{"formula": "rhombohedral perovskite LaCrO3", "xc": "r²SCAN+U", "lead of the lowest order, collinear or not, over parallel spins [meV per magnetic atom]": 68}
{"formula": "MgMnFe4O8", "sg": "C2/m", "xc": "r²SCAN+U", "lead of the lowest order, collinear or not, over parallel spins [meV per magnetic atom]": 265}